First-principles data

At the DFT (r2SCAN) level, tetragonal Li₃AlCrN₄ (space group I4̄) shows a formation energy of -0.80 eV per atom.
According to DFT (r2SCAN), tetragonal TiCoBe₂ (space group I4/mmm) has a largest atomic moment of 1.06 μB, a magnetisation of 0.00 T, a size of the spin polarisation at Fermi level of 0.0 % and a lead of parallel spins over the best other order of -37 meV per magnetic atom.
At the DFT (r2SCAN) level, orthorhombic LuNiGe (space group Pnma) shows a net magnetic moment of 0.00 μB per atom.
According to DFT (PBE), LuCo3Si2 (space group P6/mmm) has a volume of 13.3 Å³ per atom.
At the DFT (PBE) level, rhombohedral LiTmS₂ (space group R3̄m) shows a bulk modulus of 50 GPa.
At the PBEsol against the same mixture level, tetragonal Mg₅Ir₂Pt (space group I4₁/amd) (compare: mixture) shows an energy in PBEsol above the mixture of its competing phases of 45 meV per atom.
According to HSEsol, rhombohedral Tl₃SbS₃ (space group R3m) has a net magnetic moment of 0.00 μB per atom.
According to DFT (r2SCAN), monoclinic TlPbP₂Se₆ (space group Pc) has a density of 5.88 g/cm³, an energy above competing phases of 37 meV/atom, a cohesive energy of 2.99 eV/atom and a states at Fermi level of 0.57 per eV per atom.